Simulation summary

Crystal, Symmetry, Theory, Remark, Result
rhombohedral Al₂MgTe₄, R3̄m, PBEsol+D3, -, direction-averaged hole mass mh (harmonic mean) 1.245 m_0; shear modulus (VRH average) 13.89 GPa; E_Hill 36.34 GPa; elastic tensor component C11 66.91 GPa; elastic tensor component C12 31.71 GPa
RbKZn2F6, Fm-3m, DFT (PBEsol), doubtful, direction-averaged hole mass mh (harmonic mean) 1.094 m_0
triclinic ZrCaSiGeO₇, P1, DFT-LDA, doubtful, direction-averaged hole mass mh (harmonic mean) 3.040 m_0
rhombohedral CoKS₂, R3m, DFT (PBEsol), -, direction-averaged hole mass mh (harmonic mean) 2.094 m_0; shear modulus (VRH average) 42.79 GPa; E_Hill 107.8 GPa; elastic tensor component C11 152.1 GPa; elastic tensor component C12 54.20 GPa
tetragonal HfSi₃C₄, P4̄m2, DFT (r2SCAN), doubtful, direction-averaged hole mass mh (harmonic mean) 0.723 m_0
tetragonal sodium metaborate, I4̄2d, rSCAN, doubtful, direction-averaged hole mass mh (harmonic mean) 1.728 m_0
orthorhombic NaK₃Cs₂H₄Br₂, Amm2, BEEF-vdW, doubtful, direction-averaged hole mass mh (harmonic mean) 2.801 m_0
rhombohedral Zn₂HgBeS₄, R3m, TASK, -, direction-averaged hole mass mh (harmonic mean) 0.626 m_0